- FeAs4 (C2/m), (001) surface, 18.6 Å film: optPBE-vdW surface energy 1.18 J/m2
- HfIr₅Al₄ (P4/mmm, #123): PBEsol elastic constant C33 405.4 GPa, elastic constant C44 120.6 GPa, Poisson's ratio (Hill average) 0.282, longitudinal speed of sound in a polycrystal 5.269 km/s, transverse speed of sound in a polycrystal 2.902 km/s, elastic Debye temperature 399.0 K